Computed values

Q: What does WC give for Tl3AsSeS2 (No. 8) (remark: doubtful: the cell and its end members may not have kept one structure)?
A: The Tl3AsS3–Tl3AsSe3 mixing energy (R3m endmembers as reference) is -0.147 meV/atom.